LaGa2(0001) [P6/mmm] on an Al2TiO5(011) [Cmcm] substrate / r²SCAN+rVV10 / shortest interatomic distance across the interface 2.45 Å / interface dipole potential step ΔV -0.0462 eV
In on InGaP2(001) / DFT-r2SCAN / γ_int 0.420 J/m²